{"compound": "In2SnBi2", "space_group": "C2/m", "method": "r²SCAN+rVV10", "energy of formation [eV/atom]": 0.1}
{"compound": "CuGeAsTe", "space_group": "R3m", "method": "r²SCAN+rVV10", "energy of formation [eV/atom]": 0.0}
{"compound": "B4 MgO", "method": "r²SCAN0", "energy of formation [eV/atom]": -2.9, "experiment": "MgO (Fm-3m): formation enthalpy -602 kJ/mol, or -3.12 eV/atom (298 K)"}
{"compound": "ordered In0.5Ga0.5O", "space_group": "I4/mcm", "method": "HSE06+D3", "energy of formation [eV/atom]": -1.4}
{"compound": "B4Cs5O12Sc2Tl", "space_group": "P-1", "method": "r2SCAN meta-GGA", "energy of formation [eV/atom]": -2.6}
{"compound": "Ba2CuO3", "space_group": "Cmcm", "method": "r²SCAN+U", "energy of formation [eV/atom]": -2.2}
{"compound": "ordered PbSn0.5Ge0.5Te2", "space_group": "Cm", "method": "r²SCAN+rVV10", "energy of formation [eV/atom]": -0.3}
{"compound": "FeP8Ru", "space_group": "C2", "method": "r2SCAN meta-GGA", "energy of formation [eV/atom]": -0.4}